Compound & Symmetry & Theory & Result \\
\hline
CeOF2 & P4/mmm & r2SCAN+SOC & valence-band spin splitting 0.00 meV; spin-splitting coefficient αVB 0.00 eV Å; spin splitting of the conduction band 0.00 meV; CB spin-splitting coefficient α 0.00 eV Å \\
BeMgK2As2 & Ibam, orthorhombic & r2SCAN & density of states effective mass for electrons 0.21 m_e; effective DOS Nc (T = 300 K) 2.4e+18 per cm³; energy separation to the next conduction band 0.02 eV; effective mass of holes 0.71 m_e; hole DOS effective mass 2.2 m_e; Nv at 300 K 8e+19 per cm³ \\
C12H18Br2N2O2 & P-1, triclinic & r2SCAN+rVV10 & conduction-band effective mass at 15° from the normal to the (001) plane 12 m_e; me* at 18° from b 26 m_e \\
PtSiBi & R-3m, rhombohedral & r2SCAN+rVV10 & n(Pt 5d) per atom summed over filled states 8.9; barycentre of the filled part of the Pt 5d band referenced to the Fermi energy -4.65 eV; n(Si 3p) per atom summed over filled states 2.6; barycentre of the filled part of the Si 3p band referenced to the Fermi energy -4.60 eV; n(Bi 6s) per atom summed over filled states 1.9; barycentre of the filled part of the Bi 6s band referenced to the Fermi energy -10.89 eV \\
PuAgSr2O6 & C2/m, monoclinic & r2SCAN+U & total magnetic moment per atom 0.0 μB per atom \\
InZn2Pt4Hf & P4/mmm, tetragonal & r2SCAN & reflectivity at 450 nm 50 %; reflectivity at 550 nm 53 %; reflectivity at 633 nm 48 %; reflectivity at 650 nm 49 % \\
WCoBaO6 & C2, monoclinic & r2SCAN+U & Neel temperature 5.8 K; T_MFA 8.8 K; Curie–Weiss temperature 0.38 K; spin wave (SW) bandwidth WSW 7.0 meV; maximum magnon velocity v_max 2.0 km s⁻¹; minimum spin-wave velocity 0.74 km s⁻¹ \\
Na3Yb2B3O9 & Amm2, orthorhombic & r2SCAN shifted to the HSE06 gap & long-wavelength refractive index 1.68; ε∞ 2.84; real part of the complex refractive index at 589 nm 1.71; Δn (long-wavelength limit) 0.027; optical anisotropy Δn (589 nm) 0.036; Abbe number (νd) 38 \\
BaCaSiO4 & P21/m & r2SCAN & bandgap pressure coefficient αP 114 meV/GPa; calculated hydrostatic deformation potential of the gap (dE_g/dlnV) -7.17 eV; calculated V(∂Eg^dir/∂V) -7.17 eV; bulk modulus B 62.8 GPa \\
AgBi6O20P4 & P-1, triclinic & r2SCAN & single-crystal elastic constant C45 9.8 GPa; single-crystal elastic constant C46 3.3 GPa; single-crystal elastic constant C56 9.9 GPa \\
Sn4InPt3Sr2 & P-4m2, tetragonal & r2SCAN & theoretical density 9.31 g/cc \\
ErNdLi2Se4 & P2/m, monoclinic & r2SCAN shifted to the HSE06 gap & index of refraction at 589 nm approximately perpendicular to the bc-plane 2.58; refractive index at 589 nm for light polarized along b 2.73; n(589 nm) at 3° from c 2.74 \\